| compound | space group | system | theory | result | observed |
|---|---|---|---|---|---|
| Al2V2O7 | C2/c | - | HSE | calculated least direct gap 2.66 eV; density 3.54 g/cm³; energy above competing phases 65 meV/atom | - |
| Mg5Rh6As6 | Im-3m | (111) facet | RPBE | adsorption energy of H by RPBE -0.38 eV; adsorption energy of CH3 by RPBE 0.38 eV; adsorption energy of H less that of CH3 by RPBE -0.76 eV | - |
| CoSc9Ga2Ta3Nb9O48 | P1 | - | r²SCAN | bulk modulus 189 GPa | - |
| Ti2TcO6 | P4_2/mnm | - | r²SCAN+U | shear modulus 110 GPa; Young's modulus 286 GPa | - |
| wurtzite InAs | P6_3mc | - | r²SCAN | shear modulus 28 GPa; Young's modulus 73 GPa | InAs (F-43m): Young's modulus = 76 GPa (polycrystal); InAs (zincblende, F-43m): shear modulus = 31.4 GPa (isotropic polycrystal average) |
| BaLaTiN3 | P21/c | - | r²SCAN | volume 17.8 Å³/atom | - |
| Rb2LiAlAs2 | Ibam | - | r²SCAN+rVV10 | density 3.73 g/cm³; energy above competing phases -65 meV/atom; cohesive energy 2.97 eV/atom | - |
| Sc7Ga(AsO4)8 | I-42m | - | G0W0 with spin-orbit coupling | calculated band gap 6.25 eV | - |
| Zr3C2Bi2 | R-3m | - | r²SCAN | shear modulus 28 GPa; Young's modulus 73 GPa | - |
| CaGdO2 | R-3m | neutral O vacancy | r²SCAN with the RPA's correction | energy of a vacancy of O with the RPA's correction 6.48 eV | - |
| La2CoO4 | I4/mmm | ion: O, by: vacancy, directions: 1 | HSE06 (on a learned potential's structures, which DFT didn't relax again where its forces were small, with any size correction from that potential's own relaxations, and in HSE06's lattice) | migration barrier for O by vacancies along the easiest path, by HSE06 0.44 eV | - |
| Ba7Bi2Te4 | P1 | (2-10) facet | r²SCAN+rVV10 | surface energy 0.52 J/m2 | - |